{"compound": "(001)Si/SiO2 structure (model no. 3)", "system": "Si dangling bond (backed by three Si, a model of the Pb1 centre) (charge -1; 0.7 Å into the Si from the interface; nearest its centre are Si at 0.0 Å, Si at 2.3 Å and Si at 2.3 Å) in a stack", "method": "PBEsol on HSE06 geometries", "remark": "atoms' shifts narrowly missed their lab check; one small model of the interface", "initial-state Si 2p binding-energy shift caused by the defect (mean over 2 atoms 4.0 Å from the defect's centre) [eV]": -0.34}